Calculated properties

r²SCAN run on Ca₄Pt₂Pd (space group R3̄m, No. 166) finished: formation energy per atom = -0.83 eV per atom
sX-LDA run on AgInSeTe (space group Cc, No. 9), (010) face, thickness t = 8.8 Å finished: electron affinity χ = 4.48 eV
HSE run on SrMg2Rh (space group R3m), (11-20) surface, 11.5 Å film finished: theoretical energy band gap = 0.00 eV
GGA-PBEsol run on HfNi4P2 (space group P42/mnm), (001) surface, 8.8 Å film finished: work function Φ = 4.64 eV
vdW-DF-cx+U+SOC run on CoBr₂ (space group P3̄m1, No. 164), nanosheet, 2-layer finished: highest spin moment of any atom = 2.639 Bohr magnetons, largest single-atom μ_orb (magnitude) = 0.154 Bohr magnetons
r²SCAN run on Y₂IrSi (space group C2, No. 5), silver replacing iridium (AgIr), substituted fraction x = 1/7 finished: density of states within about 0.4 eV of the Fermi energy = 0.702 states/eV per atom
r2SCAN+D3(BJ) run on Rb₂ZnGe (space group Cmcm, No. 63), neutral zinc monovacancy (VZn), supercell size: 32 atoms finished: theoretical occupied-unoccupied gap = 0.000 eV
PBEsol+SOC run on YMn2Si2 (space group I4/mmm), (100) surface, 3.8 Å film finished: work function Φ = 4.34 eV
HSE06+D3(BJ) run on As2SSe2 (space group R-3m), neutral As-on-S antisite, 35-atom cell (remark: doubtful: the cells may differ in a second way, such as a distortion that only some of them made, so their differences needn't come from the stated change) finished: theoretical largest eigenvalue gap in the neighborhood of the Fermi level = 0.960 eV; vs expt.: undoped As2SSe2 (amorphous): optical gap = 1.62 eV (298 K, glass; edge at 15% transmission, 0.178 cm thick (absorption about 8 cm-1), optical transmission)
SOGGA run on NbWMo₂C₂ (space group P2₁, No. 4), (001) face, thickness t = 6.1 Å finished: theoretical energy band gap = 0.00 eV
GGA-PBEsol run on Y₈SiAs₄S₃ (space group R3̄m, No. 166), antimony replacing arsenic (SbAs) (site 1 of 2), substituted fraction x = 1/8 finished: density of states within about 0.4 eV of the Fermi energy = 0.246 states/eV per atom
DFT-LDA run on α-NaHg, (001) face, thickness t = 10.3 Å finished: density of states within about 0.2 eV of the Fermi energy = 0.354 states/eV per atom